α-cristobalite SiO2(101) with 4.9 single silanols per nm², etch step (*O)3SiF + HCl(g) → (*O)2SiClF + *OH (HCl breaking the Si-O back bond), 1.63 nm² cell / transition-state theory on HSE06-D3(BJ)//r²SCAN+rVV10 (remark: r2SCAN+rVV10 missed its lab check on barriers) / log10 of the pseudo-first-order rate constant in s⁻¹ per free site, from the gas at 1 Torr and 25 °C -17.5 / log10 of the pseudo-first-order rate constant in s⁻¹ per free site, from the gas at 1 Torr and 250 °C -9.1 / log10 of the pseudo-first-order rate constant in s⁻¹ per free site, from the gas at 1 Torr and 600 °C -4.5 / log10 of the rate constant (s⁻¹) from the adsorbed state at 25 °C -15.4 / log10 of the rate constant (s⁻¹) from the adsorbed state at 250 °C -3.7 / log10 of the rate constant (s⁻¹) from the adsorbed state at 600 °C 2.5
Cl-covered Si(001)-2×1, strained by −1.5% in its plane, reaction SiCl2(g) + Cl* → SiCl3* (insertion in a surface bond) at a surface Si atom, 2.29 nm² cell / transition-state theory on rev-vdW-DF2//r²SCAN+rVV10 (remark: not checked against measurements) / lg(r/s⁻¹) per free surface site, gas → TS, 1 Torr, 400 °C -0.7 / lg(r/s⁻¹) per free surface site, gas → TS, 1 Torr, 600 °C -0.3 / lg(r/s⁻¹) per free surface site, gas → TS, 1 Torr, 800 °C 0.1 / lg(r/s⁻¹) per free surface site, gas → TS, 1 Torr, 1000 °C 0.4 / log10 of the rate constant in s⁻¹ from the adsorbed state at 400 °C 8.3 / log10 of the rate constant in s⁻¹ from the adsorbed state at 600 °C 9.0
H-covered Ge(001)-2×1, reaction PH3(g) + H* → PH2* + H2(g) (exchange with a surface group; the two bonds swap partners) at a surface Ge atom, 2.56 nm² slab cell / transition-state theory on rev-vdW-DF2//r²SCAN+rVV10 (remark: not checked against measurements) / lg(r/s⁻¹) per free surface site, gas → TS, 1 Torr, 300 °C -11.9 / lg(r/s⁻¹) per free surface site, gas → TS, 1 Torr, 400 °C -9.7 / lg(r/s⁻¹) per free surface site, gas → TS, 1 Torr, 500 °C -8.0 / log10 of the rate constant in s⁻¹ from the adsorbed state at 300 °C -4.0
H-covered Si(001)-2×1, reaction Ge2H6(g) + H* → GeH3* + GeH4(g) (exchange with a surface group; the molecule's Ge atom gives one of its own H atoms to the leaving group, and takes the surface's) at a surface Ge atom next to Si, 2.36 nm² cell / transition-state theory on r²SCAN+rVV10 (remark: not checked against measurements) / lg(r/s⁻¹) per free surface site, gas → TS, 1 Torr, 400 °C -6.6 / lg(r/s⁻¹) per free surface site, gas → TS, 1 Torr, 600 °C -4.3 / lg(r/s⁻¹) per free surface site, gas → TS, 1 Torr, 800 °C -2.8 / lg(r/s⁻¹) per free surface site, gas → TS, 1 Torr, 1000 °C -1.7 / log10 of the rate constant in s⁻¹ from the adsorbed state at 400 °C 2.1 / log10 of the rate constant in s⁻¹ from the adsorbed state at 600 °C 4.8